Simulation summary

r²SCAN0 gives trigonal Al2GaScN4 [P3m1] (-1.5% strain along the [0001] axis, no transverse cell relaxation) a computed smallest direct gap of 5.468 eV.
LDA predicts that cubic Al2SrO4 [Fd-3m] has a mean electron effective mass of 0.34 m_e.
r²SCAN+D3(BJ) gives orthorhombic Au3SF2 [Immm] (+1.6% axial strain in the [100] direction) a density of states within about 0.2 eV of the Fermi level of 0.220 states/eV per atom, an energy relative to the unstrained cell of 0.856 meV/atom and a uniaxial stress, positive in tension of 1.084 GPa.
PET-OMat-S (machine-learned potential) predicts that orthorhombic NiV5 [Cmmm] (P = 1.5 GPa) has a lowest optical phonon at the zone centre (negative if imaginary) of 145.2 cm⁻¹.
PBEsol gives cubic SnLiCo2 [Fm-3m] (at the lattice parameters of Co2FeSn) (remark: without LO-TO splitting) a highest zone-center phonon frequency of 423 cm-1.
HSE06 gives FeCo2NiN [P4/mmm] a computed band gap of 0.0 eV.
MS0 predicts that YGaO3 [R-3c] has a formation energy of -2.9 eV/atom.
PBEsol gives LaGeTaO6 [P-31c] a shear modulus (Hill average) of 57.13 GPa, a Young's modulus (Hill average) of 152.1 GPa, an elastic constant C11 of 277.7 GPa, an elastic constant C12 of 137.3 GPa and an elastic constant C13 of 99.29 GPa.
PBEsol gives hexagonal NbTi2C2Si [P-6m2] a density of states within about 0.4 eV of the Fermi level of 0.376 states/eV per atom, a shear modulus (Hill average) of 117.7 GPa, a Young's modulus (Hill average) of 298.0 GPa, an elastic constant C11 of 327.6 GPa, an elastic constant C12 of 132.3 GPa and an elastic constant C13 of 162.4 GPa.
MACE-MPA-0 (machine-learned potential) gives tetragonal ZnAgTi4 [P4/mmm] (remark: doubtful: it relaxed to a cell whose proportions differ from the given one's by over 8%) a shear modulus (Hill average) of 42.55 GPa, a Young's modulus (Hill average) of 113.6 GPa, an elastic constant C11 of 194.3 GPa, an elastic constant C12 of 56.58 GPa, an elastic constant C13 of 99.60 GPa and an elastic constant C33 of 132.2 GPa.
BEEF-vdW predicts that rhombohedral Bi [R-3m] (+3% uniaxial strain along [1-100]) (remark: without LO-TO splitting) has a highest zone-center phonon frequency of 104 cm-1. When unstrained Bi (rhombohedral, R-3m) is measured, the highest zone-centre phonon is 90 cm⁻¹ (single crystal, 300 K, Raman scattering).
HSE06 predicts that trigonal CdZnSrF6 [P312] ((0001) in-plane biaxial strain of -1%) has a volume of 16 Å³/atom.
PBEsol predicts that cubic CdPtV6 [Pm-3] has a formation energy of -0.1 eV/atom.
SCAN+rVV10 gives tetragonal Zn2Ni2La4BC [I4/mmm] a volume of 21 Å³/atom.
mBEEF gives cubic AlCuPdRh [F-43m] a volume of 13 Å³/atom.
WC gives tetragonal PbTiO3 [P4mm] (+1.5% uniaxial strain along [110], other dimensions held) (remark: doubtful: it relaxed to a cell whose proportions differ from the given one's by over 8%) a computed band gap of 1.7 eV.
PBEsol gives cubic AlNiIrNb [F-43m] a formation energy of -0.5 eV/atom.
PBEsol predicts that Pb6S2TeSe3 [Amm2] (remark: doubtful: the cell and its end members may not have kept one structure) has an energy of mixing from Pb3SSe2 and Pb3STe2 in the I4/mmm structure of 13.31 meV/atom.
vdW-DF2 gives TaGaOCl4 [C2] a mean electron effective mass of 1.20 m_e.
PET-OMAD-S (machine-learned potential) gives monoclinic Zn3AsBrCl2 [Pm] a volume of 25 Å³/atom.
HSE06 gives hexagonal ordered BaGe1.5Si0.5 [P-6m2] a density of states within about 0.2 eV of the Fermi level of 0.460 states/eV per atom.
PET-OMAD-S (machine-learned potential) gives tetragonal ordered In2.5Ga0.5S4 [I-4] an elastic constant C44 of 18.40 GPa, a Poisson's ratio (Hill average) of 0.317, a longitudinal speed of sound in a polycrystal of 3.980 km/s, a transverse speed of sound in a polycrystal of 2.061 km/s and an elastic Debye temperature of 241.3 K.
r2SCAN gives hexagonal KH [P63/mmc] a lowest optical phonon at the zone centre (negative if imaginary) of 82.61 cm⁻¹, a mean electronic relative permittivity of 2.591, a long-wavelength refractive index (mean over directions) of 1.610 and a birefringence (extraordinary less ordinary index) of -0.002. Experimentally, KH (cubic, Fm-3m) has a refractive index of 1.453 (at 589 nm).
PBEsol gives tetragonal In3CuSr [I4mm] a bulk modulus of 54 GPa.